Computed values

RPBE ΔSCF on r2SCAN+rVV10 geometries predicts that a surface W atom (bonded to 10 W, and to O and N of the adsorbate; 0.1 Å above the adsorbate-free surface's top heavy atom) beside intact adsorbed NO on bare W(110) (coverage 0.88 per nm²) (remark: its lab check passed, but had no case like this; at best metastable, as a reacted form is lower) has a BE(W 4f7/2) relative to the Fermi edge with single-line experimental calibration of 31.64 eV and a tungsten 4f7/2 core-electron binding energy shift (ΔCEBE) from the same level in the substrate of 0.25 eV.